Simulation summary

Task: estimate the r2SCAN+rVV10 result for ordered CaSe0.75S0.25 (space group P2/c, No. 13).
Answer: C44 46.1 GPa, C55 46.2 GPa, C66 38.7 GPa, C15 -10.7 GPa, C25 10.6 GPa and C35 0.0 GPa

Q: What does r2SCAN meta-GGA give for RbCu4S3 (space group P4/mmm)?
A: The C11 is 97.4 GPa, the C12 is 17.7 GPa, the C13 is 40.8 GPa, the C33 is 68.8 GPa, the C44 is 23.9 GPa and the C66 is 17.6 GPa.

Q: What does r2SCAN meta-GGA give for Al3 Mg1 Ni4 (space group R-3m, No. 166)?
A: The C11 is 285 GPa, the C12 is 103 GPa, the C13 is 75.9 GPa, the C33 is 293 GPa, the C44 is 62.6 GPa and the C14 is -38.7 GPa.

Q: What does r2SCAN+rVV10 give for ordered La2BiAs0.5P0.5 (space group P2/m, No. 10)?
A: The C46 is 17.8 GPa.

Q: What does r2SCAN meta-GGA give for Zr4VFe5 (space group P4/mmm)?
A: The C11 is 223 GPa, the C12 is 64.8 GPa, the C13 is 62.1 GPa, the C33 is 212 GPa, the C44 is 37.9 GPa and the C66 is 54.3 GPa.

Q: What does r2SCAN meta-GGA give for Ir2 O12 Sr6 Zn1 (space group C2/m, No. 12)?
A: The C46 is 0.2 GPa.

Q: What does r2SCAN meta-GGA give for Y2ScAs3 (space group I4/mmm)?
A: The C11 is 155 GPa, the C12 is 64.1 GPa, the C13 is 29.4 GPa, the C33 is 193 GPa, the C44 is 45.5 GPa and the C66 is 81.1 GPa.

Task: estimate the r2SCAN meta-GGA result for arsenopyrite-type RhP2.
Answer: C11 346 GPa, C12 78.4 GPa, C13 93.3 GPa, C22 434 GPa, C23 77.1 GPa and C33 365 GPa

Q: What does r2SCAN meta-GGA give for VCoNi2 (space group Amm2)?
A: The C11 is 401 GPa, the C12 is 145 GPa, the C13 is 98.7 GPa, the C22 is 374 GPa, the C23 is 174 GPa and the C33 is 373 GPa.

Task: estimate the r2SCAN meta-GGA result for Co1 Cr4 Mn1 S8 (space group F-43m, No. 216).
Answer: C11 134 GPa, C12 68.9 GPa and C44 48.6 GPa

Q: What does r2SCAN meta-GGA give for Fe1 Ga2 Hf6 (space group P-62m, No. 189)?
A: The C11 is 193 GPa, the C12 is 96.5 GPa, the C13 is 85.8 GPa, the C33 is 158 GPa and the C44 is 80.2 GPa.

Q: What does r2SCAN meta-GGA give for Al1 B2 Bi1 O6 (space group C2, No. 5)?
A: The C44 is 7.6 GPa, the C55 is 67.2 GPa, the C66 is 36.8 GPa, the C15 is -53.6 GPa, the C25 is 8.1 GPa and the C35 is -50.7 GPa.

Q: What does r2SCAN+rVV10 give for C4H2O4N2 (space group P2_1/c, No. 14)?
A: The C11 is 35.7 GPa, the C12 is 22.8 GPa, the C13 is 17.0 GPa, the C22 is 47.3 GPa, the C23 is 17.1 GPa and the C33 is 35.8 GPa.

Task: estimate the r2SCAN meta-GGA result for Au1 In2 La1 (space group I4/mmm, No. 139).
Answer: C11 92.1 GPa, C12 46.3 GPa, C13 49.4 GPa, C33 89.9 GPa, C44 22.1 GPa and C66 24.8 GPa

Q: What does r2SCAN meta-GGA give for B2 Mg3 O8 Pd1 (space group C2/m, No. 12)?
A: The C11 is 286 GPa, the C12 is 69.8 GPa, the C13 is 97.1 GPa, the C22 is 258 GPa, the C23 is 81.0 GPa and the C33 is 347 GPa.

Task: estimate the r2SCAN meta-GGA result for Rh1 Y2 Zn3 (space group Cm, No. 8).
Answer: C11 126 GPa, C12 70.8 GPa, C13 65.4 GPa, C22 141 GPa, C23 76.5 GPa and C33 108 GPa

Q: What does r2SCAN meta-GGA give for Bi1 Sb2 Sc4 Se1 (space group P2/m, No. 10)?
A: The C11 is 125 GPa, the C12 is 38.3 GPa, the C13 is 49.7 GPa, the C22 is 124 GPa, the C23 is 50.1 GPa and the C33 is 114 GPa.

Task: estimate the r2SCAN meta-GGA result for La2IrZn (space group Amm2).
Answer: C11 80.3 GPa, C12 49.3 GPa, C13 37.4 GPa, C22 90.9 GPa, C23 47.9 GPa and C33 57.9 GPa

Task: estimate the r2SCAN meta-GGA result for Mo3 V1 W1 (space group Cmcm, No. 63).
Answer: C11 423 GPa, C12 160 GPa, C13 216 GPa, C22 483 GPa, C23 160 GPa and C33 424 GPa

Task: estimate the r2SCAN+U+rVV10 result for Ni1 O2 (space group P6_3mc, No. 186).
Answer: C11 396 GPa, C12 96.8 GPa, C13 24.1 GPa, C33 48.7 GPa and C44 13.6 GPa

Q: What does r2SCAN+rVV10 give for C17H12Cl2N2O2Pb (space group P-1)?
A: The C24 is 1.5 GPa, the C25 is 1.4 GPa, the C26 is 1.8 GPa, the C34 is 0.5 GPa, the C35 is 0.5 GPa and the C36 is 0.0 GPa.

Task: estimate the r2SCAN meta-GGA result for Al3 Fe6 Mn1 (space group P2_1/m, No. 11).
Answer: C46 -22.7 GPa

Q: What does r2SCAN meta-GGA give for Sn1 Zn2 (space group Imm2, No. 44)?
A: The C44 is 22.6 GPa, the C55 is 34.7 GPa and the C66 is 26.0 GPa.

Q: What does r2SCAN meta-GGA give for Au2 Ca1 Ga2 Mg1 (space group P-3m1, No. 164)?
A: The C11 is 160 GPa, the C12 is 83.6 GPa, the C13 is 34.9 GPa, the C33 is 84.5 GPa, the C44 is 24.9 GPa and the C14 is 4.7 GPa.